DFT results

CdS in P4/nmm, no. 129 by r2SCAN+rVV10 => electron effective mass for density of states calculations 0.41 m₀, valence-band DOS effective mass 1.46 m₀, smallest vertical gap to the next band up among states near the conduction band edge 0.13 eV, lightest principal electron mass 0.25 m₀, electron effective mass in the heaviest direction 1.11 m₀, magnitude of the exchange splitting of the conduction band edge 0.00 eV [experimental value: CdS (P63mc): electron mass 0.2 m_e (300 K)]
ordered Mg0.125Zn0.875Se in F-43m, no. 216 by r²SCAN => electron effective mass for density of states calculations 0.14 m₀, valence-band DOS effective mass 2.15 m₀, smallest vertical gap to the next band up among states near the conduction band edge 1.06 eV, lightest principal electron mass 0.14 m₀, electron effective mass in the heaviest direction 0.14 m₀, magnitude of the exchange splitting of the conduction band edge 0.00 eV
NaCd2InS4 in I-42m, no. 121 by r²SCAN => electron effective mass for density of states calculations 0.22 m₀, valence-band DOS effective mass 1.05 m₀, smallest vertical gap to the next band up among states near the conduction band edge 1.96 eV, lightest principal electron mass 0.22 m₀, electron effective mass in the heaviest direction 0.23 m₀, magnitude of the exchange splitting of the conduction band edge 0.00 eV
TlTa3O8F2 in Cmmm, no. 65 by a calculation of effective masses (r2SCAN on HSE06's structure, without spin-orbit coupling) => electron effective mass for density of states calculations 0.28 m₀, valence-band DOS effective mass 5.75 m₀, average hole effective mass 3.03 m₀, smallest vertical gap to the next band up among states near the conduction band edge 1.50 eV, lightest principal electron mass 0.15 m₀, electron effective mass in the heaviest direction 0.42 m₀
theta-Al2O3 in C2/m by r²SCAN => electron effective mass for density of states calculations 0.40 m₀, valence-band DOS effective mass 4.16 m₀, smallest vertical gap to the next band up among states near the conduction band edge 2.56 eV, lightest principal electron mass 0.39 m₀, electron effective mass in the heaviest direction 0.41 m₀, magnitude of the exchange splitting of the conduction band edge 0.00 eV
ScSnS3 in R-3, no. 148 by r2SCAN, without spin-orbit coupling, at 300 K => electron effective mass for density of states calculations 3.28 m₀, valence-band DOS effective mass 3.85 m₀
Se2S in P21/c, no. 14 by r2SCAN, without spin-orbit coupling, at 300 K => electron effective mass for density of states calculations 2.24 m₀, valence-band DOS effective mass 2.50 m₀
SnTe3O8 in Ia-3, no. 206 by r2SCAN, at 300 K => electron effective mass for density of states calculations 1.10 m₀, valence-band DOS effective mass 20.34 m₀